DFT results

With BEEF-vdW, we obtain for HgTcF6 (space group C2/m, No. 12) a density of states within about 0.4 eV of the Fermi level of 0.879 states/eV per atom.

Calculations on Li9NS3 (space group Pm-3m, No. 221) with B1WC yield a computed widest gap near the Fermi level of 3.454 eV and a computed gap between filled and empty levels of 3.454 eV.